DFT results

crystal & symmetry & system & theory & result \\
\hline
B$_{5}$P$_{3}$As$_{2}$ & R3m & - & r²SCAN & cell length a 3.277 Å; unit-cell edge length c 40.15 Å; theoretical density 3.958 g cm⁻³; mean nearest-neighbour (NN) spacing 1.977 Å \\
WGeSi & Cm & -1.5% [010] uniaxial strain & r²SCAN & cell length a 8.647 Å; cell parameter along the b axis 3.219 Å; unit-cell edge length c 12.71 Å; theoretical density 11.16 g cm⁻³; mean nearest-neighbour (NN) spacing 2.613 Å; shortest Si nearest-neighbour distance 2.584 Å \\
tungsten molybdenum sulfide (WMoS$_{4}$) & - & two-dimensional crystal & LDA & cell length a 3.127 Å; cell parameter along the b axis 5.417 Å; mean nearest-neighbour (NN) spacing 2.385 Å; z$_{max}$ − z$_{min}$ of the atomic positions 3.119 Å; shortest S nearest-neighbour distance 2.383 Å; longest S–neighbour distance in the first coordination sphere 2.388 Å \\
CrNbCSi & R3m & +1% (0001) biaxial strain & PBEsol & cell length a 2.999 Å; unit-cell edge length c 18.99 Å; theoretical density 6.231 g cm⁻³; mean nearest-neighbour (NN) spacing 2.169 Å; shortest Nb nearest-neighbour distance 2.171 Å; longest Nb–neighbour distance in the first coordination sphere 2.171 Å \\
Sn$_{2}$GeSi & Pmm2 & +2% (001) biaxial strain & LDA & cell length a 4.277 Å; cell parameter along the b axis 4.338 Å; unit-cell edge length c 5.922 Å; theoretical density 5.110 g cm⁻³; mean nearest-neighbour (NN) spacing 2.550 Å; shortest Si nearest-neighbour distance 2.484 Å \\
AuCuSn$_{8}$ intermetallic & C222 & - & r²SCAN & cell length a 6.409 Å; cell parameter along the b axis 12.00 Å; unit-cell edge length c 6.434 Å; theoretical density 8.124 g cm⁻³; mean nearest-neighbour (NN) spacing 2.796 Å; shortest Sn nearest-neighbour distance 2.776 Å \\
hafnium titanium vanadium silicide (HfTi$_{2}$VSi$_{4}$) & Pmm2 & - & r²SCAN & cell length a 3.568 Å; cell parameter along the b axis 7.410 Å; unit-cell edge length c 4.590 Å; theoretical density 5.987 g cm⁻³; mean nearest-neighbour (NN) spacing 2.558 Å \\
TaNb3C2N2 & Pmm2 & - & PBE & cell length a 3.052 Å; cell parameter along the b axis 5.456 Å; unit-cell edge length c 5.262 Å; theoretical density 9.698 g cm⁻³; mean nearest-neighbour (NN) spacing 2.216 Å; shortest C nearest-neighbour distance 2.214 Å \\